First-principles data

With HSE06, we obtain for MgZnCd5Te7 [Cm] (at 1 GPa) a theoretical band gap of 1.85 eV.

Calculations on GaAuBi2 [R3m] (at 1.5 GPa) with r2SCAN (remark: without LO-TO splitting) yield a top optical phonon of 179 cm⁻¹.

Calculations on MgGeAsP [I212121, No. 24] with r2SCAN+D3(BJ) yield a volume of 22.9 Å³ per atom.

Calculations on ScPdGe (scandium palladium germanide) [P-62m, No. 189] (in the unit cell of TiPdGe) with MS-PBEl yield a density of states within about 0.2 eV of the Fermi level of 0.536 states/eV per atom.

With PBEsol, we obtain for intermetallic CsAg5Bi2 [P3m1, No. 156] a volume of 27.4 Å³ per atom.

Calculations on Al2TaC3 [P-3m1] (-2% biaxial strain in the (10-10) plane) with r2SCAN yield a volume of 10.0 Å³ per atom.

Calculations on Nb3Al5As (niobium aluminum arsenide) [C2, No. 5] with PET-OMat-S (machine-learned potential) yield a bulk modulus of 122 GPa.

Calculations on BaAgBiS3 (barium silver bismuth sulfide) [P21/m, No. 11] with MACE-MPA-0+D3(BJ) (machine-learned potential) yield an elastic Debye temperature of 218.4 K.

With PBEsol, we obtain for SrSnP [P4/nmm] a density of states within about 0.2 eV of the Fermi level of 0.267 states/eV per atom, a Drude plasma energy (mean over directions) of 4.116 eV, a Drude plasma energy (in the basal plane) of 4.836 eV, a Drude plasma energy (along c) of 2.012 eV, a resistivity times mean free path, ρλ (mean over directions) of 26.06 10⁻¹⁶ Ω m² and a resistivity times mean free path, ρλ (in the basal plane) of 19.76 10⁻¹⁶ Ω m².

In the lab, unstrained AgAlS2 (chalcopyrite, I-42d) shows a band gap of 3.13 eV. With r2SCAN, we obtain for AgAlS2 [P3m1] (+3% biaxial strain in the (0001) plane, other dimensions held) a theoretical smallest direct gap of 2.355 eV.

With r2SCAN, we obtain for Ge7STe6 [R-3m, No. 166] (remark: doubtful: the gap is so narrow that the bands may be crossed or inverted) a theoretical band gap of 0.12 eV.

With r2SCAN, we obtain for Al5BiAs2Se3 [Pmm2, No. 25] a theoretical band gap of 0.89 eV.

Calculations on Y6SbAs3Se2 [C2] with HSE12s yield a density of states within about 0.4 eV of the Fermi level of 0.255 states/eV per atom and an energy of mixing from Y3Sb2Se and Y3As2Se in the Immm structure of 11.25 meV/atom.

Calculations on intermetallic HfMgAl2 [P4/mmm, No. 123] with PET-OMat-S (machine-learned potential) yield an energy of formation of -0.26 eV per atom.

Calculations on CsKH2Br4 [I422, No. 97] (in the unit cell of CsKH2Cl4) with PBEsol yield a theoretical band gap of 4.54 eV.

With HISS+SOC, we obtain for Sr2ThAg2S5 (strontium thorium silver sulfide) [C2/m, No. 12] (remark: without LO-TO splitting) a top optical phonon of 309 cm⁻¹.